DFT results

We ran r2SCAN meta-GGA on a substitutional Ir impurity at the Al site (Ir_{Al}) in wurtzite aluminum nitride [No. 186] (defect charge of +2) and found that its N Bader charge averaged over 3 atoms located 1.9 Å from the center of the defect is -1.76 e, its net Bader charge of one nitrogen atom located 2.0 Å from the centre of the defect is -1.84 e, its net Bader charge of one nitrogen atom located 2.8 Å from the centre of the defect is -2.32 e, its Al Bader charge averaged over 3 atoms located 3.0 Å from the center of the defect is 2.40 e, its Al Bader charge averaged over 6 atoms located 3.2 Å from the center of the defect is 2.40 e and its net Bader charge of one aluminum atom located 3.3 Å from the centre of the defect is 2.40 e. When an orthorhombic (Pca2_1) Hf0.5Zr0.5O2(001) ferroelectric capacitor with Hf(0001) electrodes at zero bias (8-cation-layer ordered-alloy film, hcp Hf coherently strained to it, single domain, atomically abrupt interfaces, cubic fluorite as the polarization reference) is calculated with LDA on r²SCAN+rVV10 geometries (remark: the same calculation in r2SCAN+rVV10 missed its lab check; the electrode is strained by up to 5.1%; includes any change in the interface's bonding), the ΔφBn on switching P from pointing toward the electrode to pointing away from it is -0.37 eV. We ran ωB97M-V//ωB97X-D3(BJ) on the gas-phase dissociative ionization e⁻ + PFBr2 → PFBr + Br⁺ + 2 e⁻ (remark: not checked against measurements) and found that its Eth (thermochemical, 0 K) is 14.45 eV. We ran G0W0 from r²SCAN + r²SCAN relaxation energies on interstitial W (W_{i}) in cubic diamond (carbon) (remark: a lower state may be missing; not converged with the cell's size; spin-orbit coupling matters here, and is left out; less sure for a partly filled d or f shell; the host's gap may be too narrow; not checked against measurements) and found that its (+1/0) CTL above the VBM is 1.19 eV and its (0/−1) CTL above the VBM is 5.08 eV. When the reaction [C2H3O2]* + Ru(EtCp)(NC4H4) → EtCp* + [C2H3O2]Ru(NC4H4) (Ru(EtCp)(NC4H4) = (ethylcyclopentadienyl)(pyrrolyl)ruthenium) at a full inhibitor layer of acetic acid (bound by AcOH + NH2* → C2H3O2* + NH3; 4.3 per nm²) on amorphous Si3N4 film surface with NH2 and NH site densities of 4.3 and 4.3 nm⁻², respectively (slab cell with a surface area of 1.16 nm²) is calculated with optB88-vdW//r²SCAN+rVV10 (remark: not checked against measurements; from a constrained structure, not a true saddle; its edge-sharing tetrahedra may be unusually reactive; one patch of a glass that a learned potential made; the slab has a lower form), the energy of the transition state with respect to the separated reactants is 4.42 eV and the reaction barrier from the adsorbed state is 5.47 eV. We ran transition-state theory on rev-vdW-DF2 on r²SCAN+rVV10 geometries on one N2 molecule in p-OSG (SiCOH) with 2 CH3 per 3 Si (cell composition Si27C18O45H54) (remark: not checked against measurements; the glass is a bond-switching model; may be far too high, as there is hardly a barrier; uncertain by an order of magnitude or more; a real film may be far more permeable; in some cells a lower path may be missing, or the top is approximate, as no saddle converged, or what the saddle joins is unconfirmed) and found that its lg P at 25 °C (permeability P in mol/(m·s·Pa), dilute permeant, median over 5 cells) is -11.5, its lg P at 200 °C (permeability P in mol/(m·s·Pa), dilute permeant, median over 5 cells) is -12.0 and its lg P at 400 °C (permeability P in mol/(m·s·Pa), dilute permeant, median over 5 cells) is -12.2. We ran DFT-LDA on anatase TiO2 co-doped with 1 Pb and 2 Ta on Ti sites per 8 formula units (most stable configuration found, fully relaxed cell, P2 symmetry, ideal anatase axes with a ≤ b) (remark: not checked against measurements; one mode may be slightly unstable) and found that its unit cell parameter a is 3.751 Å, its unit cell parameter b is 3.751 Å, its c is 10.799 Å, its V/Z is 37.93 Å^3 and its maximum lattice angle deviation from 90° is 2.0 deg. We ran LAK ΔSCF on r²SCAN geometries on a Ga atom (neighbours O at 1.88, 1.90, 1.93 and 1.99 Å; H at 1.67 Å; nearest metal Zn at 2.93 Å; 1.67 Å from the defect) at interstitial H (charge -1; as H on metal; nearest metals Ga at 1.7 Å, Ga at 2.0 Å, Zn at 2.9 Å, Ga at 2.9 Å and Ga at 3.4 Å) in InGaZnO4 (amorphous, low density, 5.53 g/cm³) (remark: not checked against measurements; a learned potential made the glass; usually not the lowest form at this charge; includes a lasting rearrangement of the glass; without the cell's charged background, about 0.2 eV higher per unit of positive charge) and found that its Ga 2p XPS binding energy shift vs. the mean over Ga atoms in the defect-free film is -0.18 eV. When an In atom (neighbours O at 2.10, 2.19, 2.28, 2.32 and 2.42 Å; H at 1.77 Å; nearest metal Ga at 3.10 Å; 1.77 Å from the defect) at interstitial H (charge -1; as H on metal; nearest metals In at 1.8 Å, In at 2.2 Å, Zn at 2.4 Å, In at 2.5 Å and In at 3.1 Å) in amorphous In-Ga-Zn oxide (In:Ga:Zn = 4:2:3) is calculated with r2SCAN meta-GGA (remark: such values missed their lab check, which had only other elements; a learned potential made the glass; usually not the lowest form at this charge), the ¹¹⁵In C_Q is -388 MHz and the quadrupole asymmetry parameter η is 0.25. We ran r²SCAN+rVV10//rev-vdW-DF2 on the decomposition of chemisorbed or physisorbed Ni(C2H5)Cl to surface-bound Ni(C2H4)Cl and H on Al/Ni-terminated NiAl(110) (remark: the same calculation in rev-vdW-DF2 missed its lab check; the barrier may be too low, as DFT didn't follow the whole path) and found that its intrinsic activation energy of the surface step, from the adsorbed reactant is 0.50 eV. When the gas-phase dissociative ionization e⁻ + ZnH → Zn + H⁺ + 2 e⁻ is calculated with PBE0-D3(BJ)//ωB97X-D3(BJ) (remark: not checked against measurements), the Eth (thermochemical, 0 K) is 14.55 eV. We ran r²SCAN-D4//ωB97X-D3(BJ) on the reactant complex of the gas-phase protolysis Ir(EtCp)(cod) + HCl → Ir(cod)Cl + EtCpH (singlet; EtCpH: 1-ethylcyclopentadiene, cod: 1,5-cyclooctadiene) (remark: not checked against measurements) and found that its 298 K enthalpy referenced to the isolated reactants is -33.1 kJ mol⁻¹. We ran LC-ωPBE-D3(BJ)/SMD//B3LYP-D4 on the aqueous cleavage of the Ge-Si bond of Ge(OSiH3)3-SiH3 (a cluster model of SiGe under its native oxide) by F⁻ (3 additional explicit water molecules, 1 M etchant, associative mechanism) (remark: this method missed its lab check; B3LYP-D4 and ωB97M-V disagree, so the saddle may be misplaced; ωB97M-V's barriers for Ge and SiGe are far above those from measured etch rates) and found that its ΔG‡(25 °C, largest rise from reactants or any earlier minimum) is 181.5 kJ mol⁻¹ and its log10(k_Eyring/s⁻¹) per bond at 25 °C with 1 mol/L etchant is -19.0. We ran r²SCAN on HSE06 geometries on a substitutional Au impurity (Au_{Si}) in diamond cubic silicon [No. 227] (charge +1, spin 1, about Cs symmetry, nucleus: Si with 3 Si at 2.34 to 2.35 Å and 1 Au at 2.44 Å, 2.44 Å from the atom with the most spin) (remark: the ground state is unsure) and found that its Voronoi spin population of the atom is 0.262 electrons. When tetragonal (P42/nmc) Hf0.5Zr0.5O2 with Sr on 9.38% of the cation sites and compensating vacancies on 4.69% of the O sites (stress-free, one quasi-random Zr15Hf14Sr3O61 cell) is calculated with r²SCAN+rVV10 (remark: the tetragonal cell is distorted, and is tetragonal only on average; nearer to cubic than to tetragonal), the density is 7.838 g/cm^3. We ran optB88-vdW//rev-vdW-DF2 on the reaction CH2CH(CH2)O* + O* → CH2CH(CH)O* + OH* on Ir(111) (remark: the same calculation in rev-vdW-DF2 missed its lab check) and found that its transition-state energy relative to the separately adsorbed reactants is 1.36 eV. We ran HSE06 hybrid DFT on a substitutional Mo impurity at the Ga site (Mo_{Ga}) in zinc-blende gallium arsenide (defect charge of -1) (remark: from a small supercell, whose images affect the defect strongly) and found that its on-site IFC of Mo (isotropic) is 17.7 eV/Å². When the band of the symmetric Hf-O stretch of O bonded to two Hf (mixed with the skeletal bend at Hf bonded to three Cl and two O; one mode per cell) at the reacting site after the step Hf-O-H* + HfCl4 → Hf-O-HfCl3* + HCl (earlier: HfCl4 binds at O-H and loses Cl as HCl, then H2O replaces the grafted group's Cl with OH, releasing HCl (three times)) on (101) surface of α-cristobalite SiO2 with 4.9 Q³ silanols/nm² (A_cell = 1.6 nm²) is calculated with rev-vdW-DF2 (remark: not checked against measurements; the product may have lower forms; less sure, as it couples to atoms that were held), the out-of-plane IR intensity per cell is 15 km/mol. We ran a collision-limit estimate on ωB97M(2)//PBE0-D3(BJ) on the gas-phase reaction [BeEt2]2 → 2 BeEt2 (remark: not checked against measurements) and found that its upper-limit estimate of log10(k∞ / s⁻¹) at T = 200 °C is 9.8, its upper-limit estimate of log10(k∞ / s⁻¹) at T = 300 °C is 11.6 and its upper-limit estimate of log10(k∞ / s⁻¹) at T = 400 °C is 12.8. We ran PBE0-D3(BJ) on gaseous GeCl3(OPh) and found that its shortest Ge–Cl bond distance between the central atom and a ligand is 2.106 Å, its largest Ge-Cl separation between central Ge and a ligand Cl is 2.118 Å, its central-atom-to-ligand Ge-O distance is 1.751 Å, its intrinsic atomic orbital charge on the central Ge is 1.20 e and its Bader partial charge on the Ge centre is 2.12 e. We ran r²SCAN+rVV10//rev-vdW-DF2 on Ru(cymene)(chd) adsorbed on Ru(0001) (chd: 1,3-cyclohexadiene, cymene: p-cymene) (remark: the same calculation in rev-vdW-DF2 missed its lab check) and found that its E_ads (negative if bound) is -2.34 eV and its E_f [reference phases: Ru(s), CH4(g), H2(g)] is 15.53 eV. We ran RPBE//rev-vdW-DF2 on CH3N(CH3)CH2CHN(CH2)CH3 adsorbed on Si-terminated NiSi2(111) (remark: the same calculation in rev-vdW-DF2 missed its lab check) and found that its energy of formation from CH4(g), NH3(g) and H2(g) is 8.00 eV. When the reaction cyclo[CH2CH2CH2CHCHCH]* → chd* + H* on Mo/N-terminated β-Mo2N(001) (chd: 1,3-cyclohexadiene) is calculated with RPBE//rev-vdW-DF2 (remark: not checked against measurements), the ΔEr (each adsorbed species calculated separately) is -0.23 eV. When the (011) surface of PtSi [Pnma] (outer planes as cut: Si2/Si2/Pt2/Pt2 at depths of 0.0/1.0/1.9/2.2 Å, axes: 5.7 × 3.6 × 6.0 Å) is calculated with r²SCAN+rVV10//rev-vdW-DF2 (remark: not checked against measurements; the surface reconstructs far from this termination), the workfunction is 4.38 eV. Experimentally, PtSi (Pnma) has a work function of 5.4 eV (approximate mid-value of reported values). We ran PBEsol ΔSCF on r²SCAN+rVV10 geometries on a C atom (bonded to 3 H and Si; one of 8 alike) of gaseous octamethylcyclotetrasiloxane (OMCTS) (molecule in isolation) and found that its C 1s ionization potential (IP, relative to vacuum, aligned to one experimental line) is 289.81 eV and its EB(C 1s) − EB(C 1s of C bonded to 4 H in gas-phase CH4) is -1.03 eV. We ran LAK on r²SCAN geometries on an O atom (bonded to 4 In; 3.29 Å from the defect) at an O vacancy holding one H (charge -1; as H on metal; the missing O was bonded to 3 In and 1 Ga; nearest metals In at 1.8 Å, In at 2.4 Å, Ga at 2.6 Å, In at 3.5 Å and In at 3.6 Å) in amorphous mixed oxide of indium, gallium and zinc in the atomic proportions 2:1:1 (remark: such values missed their lab check; a learned potential made the glass; it may ionize in a larger cell; metals trap two of the electrons, and in HSE06 such forms are almost never as stable as charge +1; includes a lasting rearrangement of the glass) and found that its oxygen-17 quadrupolar coupling C_Q is 1.47 MHz. We ran optB88-vdW//rev-vdW-DF2 on CH2OH adsorbed on Mo(110) with a precoverage of 4.5 N(CH3)2 nm⁻² (lateral cell area: 1.12 nm²) (remark: the same calculation in rev-vdW-DF2 missed its lab check on clean surfaces; the layer rearranges into a higher form than its reference, and a lower one may exist) and found that its energy of formation from CH4(g), H2O(g) and H2(g) is 1.10 eV and its weakening of adsorption relative to the clean surface (positive if weaker) is 0.61 eV. When the reaction Al(CH3CH(CH2)CH3)2* + TiCpCl3* → Al(CH3CH(CH2)CH3)2Cl* + TiCpCl2* on Al-terminated Al3Ti(110) is calculated with harmonic transition-state theory on optB88-vdW//rev-vdW-DF2 (remark: the same calculation in rev-vdW-DF2 missed its lab check on barriers; the program warned about an electronic state), the log10 of the reverse reaction rate per site in s⁻¹ at unit coverages and 300 °C is 6.4. We ran rev-vdW-DF2 on splitting of chemisorbed SiFI into adsorbed SiF and an iodine adatom on Si-terminated C54-type TiSi2(111) (remark: not checked against measurements) and found that its ΔEr (each adsorbed species calculated separately) is -0.06 eV. We ran LAK on r²SCAN geometries on an In atom (neighbours O at 2.10, 2.11, 2.21, 2.23, 2.36 and 2.46 Å; nearest metal Ga at 3.15 Å; 4.54 Å from the defect) at an O vacancy (charge +1; the missing O was bonded to 1 In and 2 Ga; nearest metals Ga at 1.7 Å, In at 2.1 Å, Ga at 2.5 Å, In at 3.1 Å and Ga at 3.6 Å) in a-InGaO (In:Ga = 1:2) (remark: not checked against measurements; a learned potential made the glass; the isotropic part lacks core polarization; this form is never the stable one in HSE06) and found that its isotropic hyperfine interaction with the indium-115 nucleus is 25.3 MHz, its ¹¹⁵In hyperfine interaction along the principal axis of weakest coupling is 24.5 MHz, its second-strongest principal hyperfine coupling to the indium-115 nucleus is 25.1 MHz and its largest-magnitude eigenvalue of the In-115 hyperfine matrix is 26.4 MHz. When CHCCHCO on Rh(111) is calculated with detailed balance with unit sticking on optB88-vdW//rev-vdW-DF2 (remark: the same calculation in rev-vdW-DF2 missed its lab check on binding energies), the lg(k_des/s⁻¹) at T = 200 °C is -21.3, the lg(k_des/s⁻¹) at T = 300 °C is -14.1 and the lg(k_des/s⁻¹) at T = 400 °C is -9.1. When Al-substituted rutile TiO2 (8-f.u. supercell, 2 Al_Ti, 1 oxygen vacancy) ((110) film commensurately strained to a IrO2 substrate, minimum-energy configuration among those examined, Cm symmetry, ideal rutile axes ordered a ≤ b) is calculated with DFT-LDA (remark: not checked against measurements; undoped rutile TiO2 comes out much too soft; includes local shifts around the defects), the mean Ti polar displacement along the a axis is 0.030 Å, the mean polar off-centring of titanium along the b axis is 0.030 Å and the avg. Ti polar shift ∥ c is 0.150 Å.